Computed values

r2SCAN run on Cu15Al4Sn (space group P4/mmm, #123) finished: spectral extent of optical hyperbolicity = 0.00 eV, average interband ε₂ between 800 and 2500 nm = 15